Simulation summary

When ordered In₀.₂Ga₀.₈N (space group R3m) (under biaxial strain of -3% in the (0001) plane) is calculated with DFT-LDA, the cell volume per atom is 11.3 Å³ per atom.
When Nb2WTiO8 (space group Pm) (+0.8% biaxial strain in the (001) plane) is calculated with r2SCAN meta-GGA (remark: doubtful), the strain energy Es is 1.031 meV atom⁻¹.